DFT results

## amorphous InGaZnO4 cooled from the melt at 3 K/ps, O atom (bonded to 3 Ga; 3.92 Å from the defect) at an O vacancy holding two H (charge 0; as two H on metals; the missing O was bonded to 2 In, 1 Ga and 1 Zn; nearest metals Ga at 1.7 Å, Zn at 2.0 Å, In at 2.2 Å, In at 2.6 Å and Zn at 3.3 Å)
HSE06 on r2SCAN geometries results
remark: such values missed their lab check; a learned potential made the glass
quadrupole coupling C_Q of ¹⁷O: 4.60 MHz

## amorphous multicomponent oxide with In, Ga and Zn cations in a mole ratio of 10:1:1, O atom (of a hydroxyl; neighbours Ga at 1.99 Å (which has 5 O), In at 2.23 Å (4 O), In at 2.33 Å (6 O); H at 1.033 Å; 1.03 Å from the defect) at an O vacancy holding two H (charge +2; as one H on metal and a hydroxyl; the missing O was bonded to 3 In and 1 Zn; nearest metals In at 1.9 Å, In at 2.3 Å, Zn at 2.6 Å, In at 2.8 Å and In at 3.4 Å)
HSE06 on r2SCAN geometries results
remark: such values missed their lab check; a learned potential made the glass; the sign means little, as η is near 1
quadrupole coupling C_Q of ¹⁷O: 2.42 MHz
field-gradient asymmetry η: 0.81